formula  symmetry  system  functional  remark  result
HfZr4AlN6  Pm, #6  -  MACE-MPA-0 (machine-learned potential)  without LO-TO splitting  ω_max(Γ) 550 1/cm
VGe2Sb  R3m  -  revTPSS  -  electronic DOS in a window of about ±0.2 eV centered on the Fermi energy 0.746 states/eV per atom; average electron speed at the Fermi level 2.555 10⁵ m/s
GeSb2S4  -  atomically thin sheet  DFT (r2SCAN)  doubtful  E_vac − E_CBM 4.85 eV
MnHfO3  R3c, #161  (0001) biaxial strain, ε = +1.5%  DFT (PBE)  -  largest on-site spin moment 4.393 μ_B; average in-plane stress (tensile positive) 4.345 GPa
YReRh2Si2  Cmmm, #65  -  PET-OMat-S (machine-learned potential)  without LO-TO splitting  ω_max(Γ) 437 1/cm
Pt4GeV  P-6m2, #187  (0001) biaxial strain, ε = -2.4%  DFT (PBEsol)  -  electronic DOS in a window of about ±0.2 eV centered on the Fermi energy 0.942 states/eV per atom; DOS spin polarization near E_F 36.63 %; largest on-site spin moment 0.907 μ_B; total energy per atom referenced to zero strain 23.90 meV per atom; average in-plane stress (tensile positive) -10.73 GPa
ScYAl2O6  R3, #146  -  revTPSS  -  calculated bandgap 4.92 eV
V2WMoSe8  P-6m2, #187  keeping the V2WMoS8 lattice  DFT (PBE)  -  net magnetization 0.12 μ_B/atom
PCl3 (phosphorus(III) chloride)  P63, #173  -  SevenNet-l3i5+D3(BJ) (machine-learned potential)  without LO-TO splitting  ω_max(Γ) 494 1/cm
Co2Ni3Si10  Immm, #71  +2.4% [010] uniaxial strain  DFT (PBEsol)  -  electronic DOS in a window of about ±0.4 eV centered on the Fermi energy 0.174 states/eV per atom; total energy per atom referenced to zero strain 3.446 meV per atom; axial stress under uniaxial loading (tensile positive) 3.375 GPa
Ga3P2As  P3m1, #156  at 4 GPa  DFT (PBEsol)  -  volumetric change -4.431 %
HfNbCN  R3m  -1% uniaxial strain along [0001]  RPBE  -  V/N 11.8 Å3/atom
AlB3N4  P-6m2  -  PBE+D3(BJ)  -  lattice parameter along the a axis 2.706 angstrom; lattice constant c 12.90 angstrom; ρ 2.344 g/cm3; average nearest-neighbour interatomic distance 1.562 angstrom
HfPtS4  P3m1  -  LDA+SOC  -  hole effective mass (harmonic mean over directions) 1.149 mₑ
Li3Mn2GaO6  C2/m  -  PBE+U  -  largest on-site spin moment 3.820 μ_B
AlB3P4  Imm2, #44  -  DFT (r2SCAN)  -  effective mass of electrons 0.25 mₑ